At the DFT-LDA level, a (100) slab of AlScGe [P4/nmm, #129] (11.6 Å thick layer) shows a density of electronic states g(E) within roughly 0.2 eV on either side of the Fermi level of 0.567 states/eV per atom.
At the DFT (PBEsol) level, the (11-20) surface of BaPdZnAl [R3m] (10.9 Å film) shows a density of electronic states g(E) within roughly 0.2 eV on either side of the Fermi level of 0.695 states/eV per atom.
At the DFT-LDA level, a (10-10) film of TlYMg (≈13-Å-thick layer) shows a density of electronic states g(E) within roughly 0.2 eV on either side of the Fermi level of 0.631 states/eV per atom.
At the HSE12 level, a (111) slab of L12 Pt$_{3}$Zr [Pm$\bar{3}$m, #221] (6.9 Å thick layer) shows a density of electronic states g(E) within roughly 0.2 eV on either side of the Fermi level of 0.454 states/eV per atom.